- GdFe3(BO3)4 [#152]: r²SCAN+U E_hull 9 meV/atom, density 4.64 g/cm^3
- RaCl2·H2O [#62]: r2SCAN mean atomic volume 20 Å3/atom
- La2Zn4Al3Si [#115]: r2SCAN ε_2^inter(0.5 eV) 91, ε_2^inter(0.75 eV) 54, ε_2^inter(1 eV) 37, ε_2^inter(1.25 eV) 30, ε_2^inter(1.5 eV) 29, ε_2^inter(2 eV) 28
- CaMg2AsN [P4/mmm]: r2SCAN average atomic basin volume of calcium from Bader analysis 12.2 Å^3, average atomic basin volume of magnesium from Bader analysis 6.3 Å^3, average atomic basin volume of arsenic from Bader analysis 40.2 Å^3, average atomic basin volume of nitrogen from Bader analysis 20.4 Å^3